1. Cs<sub>3</sub>Na<sub>2</sub>Ti<sub>8</sub>O<sub>18</sub> [Pm, no. 6]: DFT (r2SCAN) formation energy with respect to competing phases 32 meV/atom, N(E<sub>F</sub>) 0.11 per eV per atom
2. LaReIrSi2 [I-4m2]: DFT (r2SCAN) (remark: with spin-orbit coupling) formation energy with respect to competing phases 43 meV/atom
3. CaTa<sub>2</sub>O<sub>4</sub> [P-6m2, no. 187]: DFT (r2SCAN) (remark: with spin-orbit coupling) formation energy with respect to competing phases 84 meV/atom
4. OsC<sub>2</sub>O<sub>2</sub>I<sub>2</sub> [Pbca, no. 61]: r2SCAN+rVV10 formation energy with respect to competing phases 8 meV/atom
5. BiW<sub>4</sub>(N<sub>2</sub>)(N<sub>3</sub>)<sub>23</sub> [P1, no. 1]: HSE06+D3 formation energy with respect to competing phases 777 meV/atom
6. Hf3Zr3W4N6S8Br4F2 [R3]: DFT (r2SCAN) formation energy with respect to competing phases 21 meV/atom
7. HfAl<sub>4</sub>C<sub>4</sub> [P6<sub>3</sub>mc, no. 186]: DFT (r2SCAN) formation energy with respect to competing phases 21 meV/atom
8. Ba2PdH4 [P21/m]: r2SCAN+rVV10 formation energy with respect to competing phases 46 meV/atom
9. CsZr<sub>12</sub>Si<sub>12</sub>Te<sub>8</sub>Se<sub>4</sub>I [Cmmm, no. 65]: r2SCAN+rVV10 formation energy with respect to competing phases 18 meV/atom, N(E<sub>F</sub>) 0.16 per eV per atom
10. NiNb<sub>7</sub>V<sub>7</sub>AsO<sub>32</sub> [P1, no. 1]: r2SCAN+U formation energy with respect to competing phases 45 meV/atom
11. MgPtBi [F-43m, no. 216]: r2SCAN+rVV10 (remark: with spin-orbit coupling) formation energy with respect to competing phases 55 meV/atom
12. Li3NiFeSc3O8 [#5]: r2SCAN+U formation energy with respect to competing phases 35 meV/atom
13. Ge<sub>2</sub>ClF<sub>3</sub> [P2<sub>1</sub>2<sub>1</sub>2<sub>1</sub>, no. 19]: r2SCAN+rVV10 formation energy with respect to competing phases 27 meV/atom
14. CeSi [Pnma, no. 62]: DFT (r2SCAN) formation energy with respect to competing phases 11 meV/atom, N(E<sub>F</sub>) 1.15 per eV per atom
15. BiCoO<sub>3</sub> [R3c, no. 161]: DFT (r2SCAN) (remark: with spin-orbit coupling) formation energy with respect to competing phases 107 meV/atom
16. SrCa<sub>2</sub>Ni<sub>3</sub>Ir<sub>3</sub> [C2, no. 5]: DFT (r2SCAN) formation energy with respect to competing phases 33 meV/atom, N(E<sub>F</sub>) 0.58 per eV per atom
17. NaCu2Ta4O12 [Immm]: DFT (r2SCAN) formation energy with respect to competing phases 36 meV/atom, N(E<sub>F</sub>) 0.26 per eV per atom
18. HgIn<sub>14</sub>Ge<sub>6</sub>S<sub>28</sub> [P-1, no. 2]: r2SCANh formation energy with respect to competing phases 90 meV/atom
19. NaGdI4 [P2/m]: DFT (r2SCAN) formation energy with respect to competing phases 36 meV/atom
20. CrTaMo2O10 [P21/m]: r2SCAN+U formation energy with respect to competing phases 62 meV/atom
21. CsHf2Ti4GaSi9Te2 [P-4m2]: r2SCAN+rVV10 (remark: with spin-orbit coupling) formation energy with respect to competing phases 62 meV/atom
22. Be<sub>6</sub>CdH<sub>12</sub> [R-3, no. 148]: r2SCAN+rVV10 formation energy with respect to competing phases 78 meV/atom
23. HgBe3Te4 [P63mc]: r2SCAN+rVV10 formation energy with respect to competing phases 40 meV/atom
24. PbGeO<sub>4</sub> [I4<sub>1</sub>/a, no. 88]: DFT (r2SCAN) (remark: with spin-orbit coupling) formation energy with respect to competing phases 81 meV/atom
25. InHf3S6 [R-3]: r2SCAN+rVV10 (remark: with spin-orbit coupling) formation energy with respect to competing phases 52 meV/atom
26. LiMgSn<sub>2</sub>Ta<sub>3</sub>WO<sub>16</sub> [P-42<sub>1</sub>m, no. 113]: DFT (r2SCAN) formation energy with respect to competing phases 18 meV/atom
27. Co8OsO4(SO4)7 [Pm]: r2SCAN+U formation energy with respect to competing phases 27 meV/atom
28. Mg<sub>2</sub>Sc<sub>2</sub>O<sub>5</sub> [Cmcm, no. 63]: DFT (r2SCAN) formation energy with respect to competing phases 73 meV/atom
29. La<sub>6</sub>Ac<sub>2</sub>O<sub>10</sub>NF [Pm, no. 6]: DFT (r2SCAN) formation energy with respect to competing phases 28 meV/atom, cohesive energy 6.73 eV per atom
30. AgBiCu<sub>23</sub>As<sub>7</sub>S<sub>32</sub> [P-42m, no. 111]: r2SCANh formation energy with respect to competing phases 17 meV/atom
31. UHf<sub>23</sub>CO<sub>23</sub>N<sub>16</sub> [Pm, no. 6]: r2SCANh formation energy with respect to competing phases 62 meV/atom
32. Ni<sub>10</sub>Co<sub>5</sub>O<sub>16</sub> [R-3m, no. 166]: r2SCAN+U formation energy with respect to competing phases 38 meV/atom